| Compound | Space group | System | Functional | Surface energy [J/m2] |
|---|---|---|---|---|
| Sc3WRe5 | R-3m | (10-11) surface | r2SCAN meta-GGA | 2.8 |
| (112) B<sub>2</sub>SO<sub>6</sub> surface | I4/m, #87 | - | r2SCAN+rVV10 | 0.1 |
| Co3NiPt5 | C2 | (201) surface | r2SCAN meta-GGA | 1.7 |
| tetragonal AgInGeS4(1 0 5) surface | I-4 | - | r2SCAN meta-GGA | 0.4 |
| (001) Ir<sub>2</sub>Si surface | Pnma, #62 | - | r2SCAN meta-GGA | 2.2 |
| (010) ordered In<sub>0.2</sub>Al<sub>0.8</sub>N surface | Cmc2<sub>1</sub>, #36 | - | r2SCAN meta-GGA | 2.1 |
| (11-21) Li<sub>2</sub>Ca<sub>6</sub>NiCu<sub>3</sub>As<sub>6</sub> surface | P-62m, #189 | NM calculation | r2SCAN+rVV10 | 1.0 |
| (010) GaSiAs surface | Imm2, #44 | alt. termination | r2SCAN meta-GGA | 0.7 |
| LaAcAl2O6 | Fm-3m | (211) surface | r2SCAN meta-GGA | 1.6 |
| Ir3Si4 | Pnma | (101) surface | r2SCAN meta-GGA | 2.0 |
| (012) orthorhombic LuAlO<sub>3</sub> surface | - | - | r2SCAN meta-GGA | 1.9 |
| (112) KMnTe<sub>2</sub> surface | I-4m2, #119 | - | r2SCAN meta-GGA | 0.2 |
| GaSn2Bi | I-42d | (114) surface | r2SCAN+rVV10 | 0.6 |
| (211) Co<sub>3</sub>RuAl<sub>4</sub> surface | Im-3m, #229 | NM calculation | r2SCAN meta-GGA | 2.9 |
| (01-13) CsLa<sub>2</sub>SbS<sub>2</sub> surface | P-3m1, #164 | - | r2SCAN+rVV10 | 0.5 |
| (0001) BiSc<sub>3</sub>(BO<sub>3</sub>)<sub>4</sub> surface | R-3, #148 | - | r2SCAN meta-GGA | 0.8 |
| (111) LiScPt<sub>2</sub> surface | Fm-3m, #225 | - | r2SCAN meta-GGA | 1.4 |
| Ba2ScIr2O2 | I4/mmm | (001) surface | r2SCAN meta-GGA | 0.2 |
| (10-1) CuTaO<sub>3</sub> surface | P2<sub>1</sub>/c, #14 | - | r2SCAN+U+rVV10 | 1.1 |
| (110) In<sub>23</sub>MoAs<sub>8</sub>Te<sub>24</sub> surface | Cm, #8 | - | r2SCAN+rVV10 | 0.4 |
| (10-14) Ta<sub>2</sub>C surface | R-3m, #166 | - | r2SCAN meta-GGA | 2.5 |
| (331) Sr<sub>2</sub>Ge surface | Fm-3m, #225 | - | r2SCAN meta-GGA | 0.6 |
| (012) Li<sub>9</sub>MgIrPd<sub>7</sub>In<sub>6</sub> surface | P2, #3 | - | r2SCAN+rVV10 | 1.2 |
| (103) LaTmO<sub>2</sub>Te surface | I4mm, #107 | - | r2SCAN meta-GGA | 0.7 |
| (11-1) LiIrSi<sub>2</sub>O<sub>6</sub> surface | C2/c, #15 | - | r2SCAN meta-GGA | 1.5 |
| (111) TiVB<sub>3</sub> surface | Cmcm, #63 | - | r2SCAN meta-GGA | 3.4 |
| (0001) Ta<sub>3</sub>CuC<sub>2</sub>S<sub>2</sub> surface | R-3m, #166 | - | r2SCAN meta-GGA | 0.5 |
| (0001) Mg<sub>2</sub>Sn<sub>5</sub>Te<sub>8</sub> surface | P-3m1, #164 | - | DFT (PBEsol) | 0.1 |
| (001) Ag<sub>2</sub>Cd<sub>2</sub>P<sub>3</sub>S<sub>9</sub> surface | C2/m, #12 | - | r2SCAN meta-GGA | 0.0 |
| (103) Pt<sub>2</sub>Zn surface | I4/mmm, #139 | - | r2SCAN meta-GGA | 1.5 |
| (100) Ba<sub>4</sub>Nb<sub>2</sub>O<sub>9</sub> surface | P2/c, #13 | - | r2SCAN meta-GGA | 0.6 |
| Co19Si8B4 | C2 | (11-1) surface | r2SCAN meta-GGA | 2.4 |